Computed values

| formula | symmetry | method | remark | highest zone-center phonon [cm-1] |
|---|---|---|---|---|
| YScIn₂N₄ | R-3m | MACE-MPA-0 (machine-learned potential) | without LO-TO splitting | 491 |
| PtHg₂GaPb₂ | R-3m | SevenNet-0 (machine-learned potential) | doubtful: it relaxed to a cell whose proportions differ from the given one's by over 8%; without LO-TO splitting | 108 |
| WMoGe₂Si₂ | Cmmm | PBE | without LO-TO splitting | 380 |
| MnFeCo2 | Imm2 | MACE-MPA-0 (machine-learned potential) | without LO-TO splitting | 265 |